First-principles data

Formula, Space group, Method, Result
SrMo(BO3)2, R-3, r²SCAN+U, mean Bader charge (Sr) 1.69 e; mean Bader charge (Mo) 2.47 e; mean Bader charge (B) 2.42 e; mean Bader charge (O) -1.50 e
Y3Sc4Se8, C2/m, DFT-r2SCAN, mean Bader charge (Y) 1.78 e; mean Bader charge (Sc) 1.64 e; mean Bader charge (Se) -1.49 e
AgV6O15, P-1, r²SCAN+U, mean Bader charge (Ag) 0.89 e; mean Bader charge (V) 2.30 e; mean Bader charge (O) -0.98 e
BaMg2MnTe4, Cmcm, r²SCAN+rVV10, mean Bader charge (Ba) 1.40 e; mean Bader charge (Mg) 1.65 e; mean Bader charge (Mn) 0.89 e; mean Bader charge (Te) -1.39 e
RbBiH2F8, P-1, r²SCAN+rVV10, mean Bader charge (Rb) 0.94 e; mean Bader charge (Bi) 3.02 e; mean Bader charge (H) 0.76 e; mean Bader charge (F) -0.68 e
Ca2AgGa3, Cm, DFT-r2SCAN, mean Bader charge (Ca) 1.37 e; mean Bader charge (Ag) -0.89 e; mean Bader charge (Ga) -0.61 e
Ba6Bi2ON, Fm-3m, r²SCAN+rVV10, mean Bader charge (Ba) 1.20 e; mean Bader charge (Bi) -1.91 e; mean Bader charge (O) -1.50 e; mean Bader charge (N) -1.88 e
MgZnTeSe, R3m, r²SCAN+rVV10, mean Bader charge (Mg) 1.64 e; mean Bader charge (Zn) 0.65 e; mean Bader charge (Te) -0.85 e; mean Bader charge (Se) -1.44 e
Sr6As2PN, P2_1/c, r²SCAN+rVV10, mean Bader charge (Sr) 1.38 e; mean Bader charge (As) -2.07 e; mean Bader charge (P) -2.06 e; mean Bader charge (N) -2.05 e
Ba2PtCuAl4, Amm2, DFT-r2SCAN, mean Bader charge (Ba) 1.16 e; mean Bader charge (Pt) -3.71 e; mean Bader charge (Cu) -2.17 e; mean Bader charge (Al) 0.89 e
La2CdIn, Fm-3m, DFT-r2SCAN, mean Bader charge (La) 1.19 e; mean Bader charge (Cd) -0.94 e; mean Bader charge (In) -1.44 e
CrRuF6, R-3, r²SCAN+U, mean Bader charge (Cr) 2.07 e; mean Bader charge (Ru) 1.89 e; mean Bader charge (F) -0.66 e
Ba6BiTe2I3, C2/m, r²SCAN+rVV10, mean Bader charge (Ba) 1.29 e; mean Bader charge (Bi) -1.87 e; mean Bader charge (Te) -1.52 e; mean Bader charge (I) -0.94 e
alpha-CrPO4-type SrCo2Fe(PO4)3, -, r²SCAN+U, mean Bader charge (Sr) 1.72 e; mean Bader charge (Co) 1.48 e; mean Bader charge (Fe) 2.04 e; mean Bader charge (P) 3.87 e; mean Bader charge (O) -1.53 e
Ir3Si5, P2_1/c, DFT-r2SCAN, mean Bader charge (Ir) -1.88 e; mean Bader charge (Si) 1.13 e
SmAuAl, Pnma, DFT-r2SCAN, mean Bader charge (Sm) 1.54 e; mean Bader charge (Au) -2.63 e; mean Bader charge (Al) 1.09 e